r2SCAN+rVV10 run on a free-standing (001) film of 6 cation layers cut from monoclinic (P21/c) ZrO2, 2×1 cell, bare, doped with 1 La for Zr and 1 interstitial H per 54 Å² cell, dopants in the outermost cation layer (remark: this method missed its lab check) finished: energy of segregation from the slab's innermost layers (negative when energetically favourable) = -2.202 eV per La
LAK on r2SCAN geometries run on In-Ga-Zn oxide (amorphous, 1:4:1 metal atomic ratio), O atom (bonded to 2 Ga and 1 Zn; 3.02 Å from the defect) at an O vacancy holding one H (charge -1; as H on metal; the missing O was bonded to 3 Ga and 1 Zn; nearest metals Ga at 1.5 Å, Ga at 1.8 Å, Zn at 2.2 Å, Ga at 2.4 Å and Zn at 3.4 Å) (remark: such values missed their lab check; a learned potential made the glass; it may ionize in a larger cell; metals trap two of the electrons, and in HSE06 such forms are almost never as stable as charge +1) finished: ¹⁷O quadrupole coupling constant (C_Q) = 6.37 MHz
harmonic transition-state theory on RPBE//rev-vdW-DF2 run on the reaction CH3C(O)2CHCO* → CH3C(CH)(O)O* + CO* on Ir(100) finished: log10(k_f/s⁻¹) at 200 °C = 9.7, log10(k_f/s⁻¹) at 300 °C = 10.5, log10(k_f/s⁻¹) at 400 °C = 11.1, log10 of the reverse rate coefficient in s⁻¹ per surface site at 300 °C, for unit coverages of the reacting species = 0.3
DFT (r2SCAN) run on RhSi [P2_13, #198], suspended 1.69 nm diameter [100]-oriented nanowire, 82 atoms per unit cell, composition Rh41Si41 (remark: partly reconstructed from the ideal cut) finished: mean relative bond-length change Δd/d_0 on relaxing the ideal bulk-truncated structure = -0.7 %, largest center-to-center distance between atoms across the nanowire = 16.2 angstrom